Simulation summary

r2SCAN gives the recoil ejection of Br from the surface of Br-modified Ge(100) (1.6 Br atoms/nm² added to the clean p(2×2) buckled-dimer surface) (Br knocked outward at 0° to the surface normal, no atom higher, 1 Br-Ge bond to the substrate, 1.28 nm² supercell at 0 K) (remark: Bader's method divides the host's own bonds unreliably) an average net atomic charge (Bader) per Ge atom bonded to it before the recoil is applied of 0.35 e.